Within LDA, triclinic PdPtSe2O6 (P-1) (uniaxial strain ε = -3% along [001]) is found to have a directionally averaged hole effective mass (harmonic mean) of 1.924 mₑ.

Within PBEsol, rhombohedral TiCrC (R3m) is found to have an E_form of -0.4 eV atom⁻¹.